| Compound | Space group | Case | Theory | Remark | Result |
|---|---|---|---|---|---|
| Ti2NbC2 | C2/c, #15 | (10-1) slab | the study of adsorption in BEEF-vdW (on RPBE's structures) | - | spread of the adsorption energy of Cl over BEEF-vdW's ensemble 0.27 eV |
| ErIn(BO3)2 | R-3, #148 | - | DFT-HSE06 | 4f levels left out | calculated band gap 5.77 eV |
| Ca2Rh2Zn | Immm | - | DFT-r2SCAN | - | net moment 0.00 μB/atom |
| La4Ru | Pnma, #62 | - | r²SCAN+rVV10 | with most of the surface rearranged | mean surface energy of the equilibrium shape 0.84 J/m²; share of the equilibrium shape on its main form of face 27 %; flatness of the equilibrium shape 1.063; elongation of the equilibrium shape 1.16; sphericity of the equilibrium shape 0.95; formation energy of a 5 nm particle 0.070 eV per atom |
| AuSi15C16 | Cm, #8 | (021) slab | DFT-r2SCAN | may be polar | surface energy 2.44 J/m2 |
| Al4TiO8 | C2/m, #12 | - | DFT-r2SCAN | - | depth of the self-trapped electron's level 1.51 eV; electron self-trapping energy 0.65 eV; self-trapping energy of an electron on a metal or metalloid 0.65 eV |
| Ca2Zr2O5Cl2 | I4/mmm | - | r²SCAN+rVV10 | - | net moment 0.00 μB/atom |
| SrMg8Cd3S12 | P1 | - | r²SCANh | - | calculated band gap 3.74 eV |
| Dy3WO6(BO3) | P6_3, #173 | - | DFT-r2SCAN | - | density 8.30 g/cm³; energy above competing phases 2 meV/atom |
| Zn2TiO4 (zinc orthotitanate) | I-42d, #122 | (110) slab | DFT-r2SCAN | - | ionization energy 7.79 eV |
| Li3GdBr6 | C2, #5 | (10-1) slab | r²SCAN+rVV10 | - | adsorption energy of CO by the try's functional -0.449 eV; length of the adsorbed CO's bond 1.122 Å |
| ErPt | Pnma, #62 | (210) slab | DFT-r2SCAN | - | work function 3.49 eV |
| Fe2Al3 | I4/mmm, #139 | - | DFT-PBEsol | - | volume 12.1 Å³/atom |
| TaFe2B2 | I4/mmm | - | r²SCAN+rVV10 | the magnetic order is undecided | largest atomic moment 1.99 μB; magnetisation 0.00 T; size of the spin polarisation at Fermi level 0.00 %; lead of parallel spins over the best other order -1 meV per magnetic atom |
| Magnéli phase Ti6O11 | P-1 | - | DFT-r2SCAN | - | bulk modulus 202 GPa |
| ScHf2Sb | Cmcm, #63 | - | DFT-PBEsol | - | bulk modulus 94 GPa |
| La4Mg3In | R-3m, #166 | - | DFT-r2SCAN | - | energy of formation -0.26 eV/atom |
| AgMgGaSe3 | Cm, #8 | (31-1) slab | DFT-r2SCAN | - | surface energy 0.42 J/m2 |
| AgMnPO4 (silver manganese phosphate) | P-1, #2 | - | r²SCAN+U | - | bulk modulus 87 GPa |
| ErPd5Si | P4/mmm, #123 | - | DFT-r2SCAN | - | bulk modulus 160 GPa |
| Ta3GaC | Cmcm, #63 | (011) slab | DFT-r2SCAN | - | work function 4.15 eV |
| ScZr7 | Immm, #71 | - | DFT-r2SCAN | - | elongation of the equilibrium shape 1.01; flatness of the equilibrium shape 1.035; share of the equilibrium shape on its main form of face 24 %; mean surface energy of the equilibrium shape 1.75 J/m²; formation energy of a 5 nm particle 0.325 eV per atom; sphericity of the equilibrium shape 0.96 |
| Mg2Fe2Ti2VO4(PO4)5 | P1, #1 | (101) slab | r²SCAN+U | - | surface energy 0.73 J/m2 |
| AgCuS | Pnma | - | DFT-r2SCAN | - | energy of formation -0.18 eV/atom |